DFT results

Within HSE06, RhSn12Ge2TaO32 (Fmmm) is found to have a V/N of 11.6 Å^3/atom.
Within r2SCAN, the (331) surface of Ni2Pt7Zn7Ga2 (Cmmm) (no spin) is found to have a specific surface energy of 1.35 J m-2.
LiAlTe2 (Pna21) was studied in r2SCAN+rVV10, where its mass per unit volume equals 4.03 g/cm^3 and its E_coh equals 3.42 eV/atom.
Within r2SCAN, a (0 2 3) slab of Mo3NiPt2 (Pmmn) (no spin) is found to have a vacuum work function of 4.71 eV.
Cs4NaSnWO3F9 (Pm) was studied in HSE06, where its calculated direct gap E_g^dir equals 5.59 eV and its bandgap calculated with spin–orbit coupling (SOC) equals 5.58 eV.
NiAs-type MgTe (P6_3/mmc) was studied in HSE06, where its magnetic moment equals 0.00 Bohr magnetons per atom.
Within r2SCAN, rocksaline MgWN2 is found to have a mean linear thermal expansion coefficient at 300 K within the full quasi-harmonic approximation (r2SCAN) of 5.4 ppm/K, a fraction of the positive contribution to thermal expansion canceled by modes with negative Grüneisen parameters at 300 K (r2SCAN) of 0.00 %, a minimum eigenvalue of the thermal expansion tensor at T = 300 K calculated with r2SCAN of 5.0 ppm/K and a maximum coefficient of linear thermal expansion in any direction at 300 K (r2SCAN) of 6.0 ppm/K.
TaSiAs (P4/nmm) was studied in r2SCAN, where its B_0 equals 169 GPa.
Within r2SCAN+rVV10, KCu2AsS4 (I-42m) is found to have an E_form of -0.47 eV/atom.
Within HSE06 with spin-orbit coupling, PdHf2S4 (C2/m) is found to have a ΔE_g (smallest vertical gap minus band gap, HSE06 with SOC) of 0.00 eV and a HSE06 band gap reduction due to spin-orbit coupling of 0.03 eV.
A (1 0 0) slab of KNb5O13 (Fmmm) was studied in r2SCAN, where its VBM depth below vacuum equals 6.27 eV.
Within r2SCAN+rVV10, Si2O3Cl2 (C2) is found to have a calculated band gap of 6.33 eV.
Within r2SCAN+rVV10, the (0001) surface of CsY3Te4 (R3m) (another cut) is found to have a specific surface energy of 0.59 J m-2.
Within r2SCAN+rVV10, Mg4Zn2As2Te3 (R-3m) is found to have a V/N of 22.6 Å^3/atom.
A (1 0 0) slab of GaGeO2(AsO4) (C2) was studied in HSE06, as a correction to r2SCAN+rVV10 (remark: a learned potential puts a cut that couldn't be used 0.86 J/m² lower), where its HSE06 depth of the valence band maximum below the vacuum level equals 9.21 eV and its E_vac − E_CBM (HSE06, most stable face) equals 4.24 eV.
A (01-18) slab of YAg2SnTe4 (R-3m) (slab: large) was studied in BEEF-vdW, on RPBE's structures, where its BEEF-vdW hydrogen adsorption energy E_ads equals 0.29 eV, its BEEF-vdW-computed energy of adsorption for CO equals -0.54 eV and its difference in adsorption energies (H minus CO) at the BEEF-vdW level equals 0.82 eV.
Within HSE06, Ag4PbMg13In2Te20 (I-4) is found to have a calculated band gap of 0.95 eV.
Within r2SCAN, a (0 1 0) slab of SrLaAlO4 (Cmcm) is found to have a VBM depth below vacuum of 4.15 eV.
Within HSE06, PdPtS2 (P4_2/m) is found to have a calculated direct gap E_g^dir of 0.98 eV.
A (0 0 1) slab of monoclinic HfMo2O8 (C2/c) was studied in r2SCAN, where its specific surface energy equals 0.59 J m-2.
Ra3GaN3 (Cmce) was studied in r2SCAN, where its V/N equals 21.9 Å^3/atom.
Within r2SCAN, CaRhTe3 (P2_1/c) is found to have an E_form of -0.93 eV/atom.
Within a hydrogen-like model (on r2SCAN's band mass), a silicon substitutional on aluminum in GaAl2N3 (Cc) (remark: a hydrogen-like estimate) is found to have a depth of the deepest CTL from the closest band edge (HSE06 hybrid functional) of 0.05 eV and an impurity donor depth below the bottom of the conduction band with the HSE06 hybrid functional of 0.05 eV.
W2Se3S (P6_3/mmc) was studied in r2SCAN+rVV10, where its B_0 equals 53 GPa.